Simulation summary

a monoclinic Zn<sub>3</sub>Mo<sub>2</sub>O<sub>9</sub>(001)/orthorhombic GeSe(100) junction was studied in r2SCAN+rVV10, where its work of separation W<sub>sep</sub> equals 0.338 J/m^2, its shortest nearest-neighbour distance across the interface equals 2.32 Å and its interface dipole Δ equals -0.0918 eV. cubic CaO(100)/tetragonal CuGaTe<sub>2</sub>(110) was studied in r2SCAN+rVV10 with HSE06 band edges, where its VBO (CaO − CuGaTe<sub>2</sub>) equals -1.57 eV and its CBO (CaO − CuGaTe<sub>2</sub>) equals 2.54 eV.